Simulation summary

1. ThCr2Si2-type BaCo2As2 [I4/mmm], spins alternating (100) planes: LAK magnetic moment 0.00 Bohr magnetons per atom
2. NaAuSe [P4/nmm, #129]: PBEsol ΔEf -0.43 eV/atom